Calculated properties

With HSE06, we obtain for CdScAsSe (No. 160) a theoretical min. direct gap of 2.819 eV.